DFT results

With OFR2, we obtain for tetragonal C1 Hf4 N1 (I-4m2) (remark: doubtful: it includes the strain energy of another functional's geometry) a formation energy of -1.1 eV per atom.
With GGA-PBEsol, we obtain for ScCu4Al (F-43m) a bulk modulus of 136 GPa.
Calculations on tetragonal Au1 In1 O4 Ra2 (P4/mmm) (+1.5% biaxial strain in the (110) plane) with HSE06 (remark: without LO-TO splitting) yield a highest zone-center phonon of 610 cm⁻¹.
Calculations on cubic Al1 Ni2 Ti1 (Fm-3m) with GGA-PBEsol yield a density of 6.456 g/cm³, a mean distance to the nearest neighbour of 2.523 Å, a lattice constant a of 5.826 Å and a mean distance from the Ni site to its 8 nearest neighbours of 2.523 Å. In the lab, it shows a density of 6.38 g/cm³ (DO3) and a = 5.85 Å (L2_1 (Heusler)).
With HSE03, we obtain for orthorhombic Mn1 V3 (Cmmm) a calculated band gap of 0.0 eV.
With PET-OMat-S (machine-learned potential), we obtain for tetragonal Cu1 In1 Pt2 (I4/mmm) a lowest optical phonon at the zone centre (negative if imaginary) of 88.73 cm⁻¹.
With GGA-PBEsol, we obtain for tetragonal Bi1 F2 Sb1 Sr2 Zn2 (P4mm) a calculated band gap of 0.0 eV.
Calculations on orthorhombic Ag2 As1 O8 P1 Sr2 (Amm2) with GGA-PBEsol yield a static dielectric constant of 10.
Calculations on GeSn2Te2Se (C2) with HSE06 yield a calculated band gap of 0.3 eV.
With r²SCAN, we obtain for monoclinic Hg2 O1 S1 (Cm) (on the lattice of Cd2OS) a mean distance to the nearest neighbour of 2.282 Å and a mean distance from the Hg site to its first shell of neighbours of 2.310 Å.
With GGA-PBEsol, we obtain for ferroelectric LiNbO3 (-1% biaxial strain in the (0001) plane) a static dielectric constant of 37. Experiment gives unstrained LiNbO3 (R3c) a static permittivity of 28 (single crystal, 298 K, component along modulating field).
Calculations on trigonal Au2 Cr1 O2 (P-3m1) (+0.5% biaxial strain in the (0001) plane) with GGA-PBEsol yield a volume of 13 Å³ per atom.